DFT results

compound, symmetry, case, measured, method, remark, result
Ba3Ir2LaO9, No. 194, -, -, DFT (r2SCAN), -, ΔE for O2 release 3.52 eV per molecule; mass loss as O2 in the first decomposition step 1.1 %
Na3AgIn2, Fd-3m, -, -, DFT (r2SCAN), -, ρ 4.24 g/cc; energy relative to competing phases -6 meV per atom; crystal binding energy relative to isolated atoms 2.01 eV/atom; DOS at the Fermi level 0.36 per eV per atom
Cs24LuO24Pr7, No. 8, -, -, r2SCAN0, 4f moments left out, total magnetic moment per atom 0.00 Bohr magnetons per atom
AuI, P42/ncm, -, formation enthalpy 0.2 kcal/mol (298 K), r2SCAN+D4, -, E_f -0.05 eV/atom
NaSe4Tl3, No. 124, -, -, r2SCAN+rVV10, -, E_f -0.52 eV/atom
Pd5HgAs, P4/mmm, (001) surface, -, RPBE, -, Ead of H using RPBE -0.35 eV; Ead of S using RPBE -0.938 eV; RPBE adsorption energy of H relative to that of S 0.59 eV
Al3CNb3(110) surface, No. 227, -, -, DFT (r2SCAN), -, surface energy σ 2.22 J m-2
Ca7CuNi12O32, No. 8, -, -, r2SCAN+U, -, E_f -1.48 eV/atom